First-principles data

We ran PBEsol (partly with r²SCAN force constants) + T-matrix and Boltzmann transport on a tin-for-arsenic substitution in gallium arsenide (q = -1, n_def = 1 × 10²⁰ cm⁻³, no scattering by free carriers) (remark: the same calculation in r2SCAN missed its lab check on dopants that give free carriers; the defect's scattering is probably a little low) and found that its mean phonon-defect scattering rate from the force-constant change alone (0.5 THz) is 0.012 ns⁻¹, its mean phonon-defect scattering rate from the force-constant change alone (1 THz) is 0.27 ns⁻¹, its mean phonon-defect scattering rate from the force-constant change alone (1.5 THz) is 4.3 ns⁻¹, its mean phonon-defect scattering rate from the force-constant change alone (2 THz) is 55 ns⁻¹, its mean phonon-defect scattering rate from the force-constant change alone (3 THz) is 35 ns⁻¹ and its mean phonon-defect scattering rate from the force-constant change alone (4 THz) is 0.96 ns⁻¹. We ran PBEsol (partly with r²SCAN force constants) + T-matrix and Boltzmann transport on an yttrium-for-gallium substitution in α-gallium oxide (neutral, defect concentration 1 × 10²⁰ cm⁻³) (remark: the same calculation in r2SCAN missed its lab check) and found that its mean phonon-defect scattering rate from the force-constant change alone (1.5 THz) is 0.98 ns⁻¹, its mean phonon-defect scattering rate from the force-constant change alone (2 THz) is 3.8 ns⁻¹, its mean phonon-defect scattering rate from the force-constant change alone (3 THz) is 53 ns⁻¹, its mean phonon-defect scattering rate from the force-constant change alone (4 THz) is 66 ns⁻¹, its mean phonon-defect scattering rate from the force-constant change alone (6 THz) is 29 ns⁻¹ and its mean phonon-defect scattering rate from the force-constant change alone (8 THz) is 90 ns⁻¹.